r2SCAN + SOC predicts that p-type carriers in F14Mg3Sr4 (P-62m) (remark: The holes are so heavy that they may hop rather than move in bands, which the calculation assumes) has a highest power factor over relaxation time (300 K) of 6.0 ×10¹⁰ W/(m K² s), a highest power factor over relaxation time (600 K) of 7.0 ×10¹⁰ W/(m K² s) and a highest power factor over relaxation time (900 K) of 6.9 ×10¹⁰ W/(m K² s).